First-principles data

r²SCAN+D3(BJ) predicts that SnGeAs2Se2 (Pnna, orthorhombic) has an average distance between Sn and its 4 nearest neighbours of 2.591 angstrom.

DFT-r2SCAN predicts that CdSnSTe (Cm) has an average distance between Sn and its 4 nearest neighbours of 2.868 angstrom.

DFT-r2SCAN gives ordered Sn0.625Si0.375 (Cm, monoclinic) an average distance between Sn and its 4 nearest neighbours of 2.689 angstrom.